Computed values

r²SCAN+SOC + a Boltzmann size-effect model gives tetragonal WSi2 (orientation-averaged, single crystal, diffuse surface scattering (p = 0)) (remark: not checked against measurements; its bulk resistivity comes from a calculation that missed its lab check) a 295 K resistivity of a square nanowire, 5 nm × 5 nm cross-section of 120 μΩ cm, a 295 K resistivity of a square nanowire, 10 nm × 10 nm cross-section of 66.1 μΩ cm, a 295 K resistivity of a square nanowire, 20 nm × 20 nm cross-section of 38.7 μΩ cm and a 295 K resistivity of a square nanowire, 50 nm × 50 nm cross-section of 21.9 μΩ cm.
ωB97M-V/SMD//B3LYP-D4 predicts that the fourth transition state in the aqueous cleavage of the Si-N bond of SiF3-N(SiH3)2 (a cluster model of silicon nitride) by H2SO4 (3 further explicit waters, etchant at 1 mol/L, its parts already together, associative path; at this point: Si-O forms and H transfer) has a Si-N WBO (bond to leaving group) of 0.47, an IAO partial charge of the central Si of 1.97 e, an IAO charge q(N) of the leaving atom of -1.09 e and a WBI(Si–O, forming) of 0.09.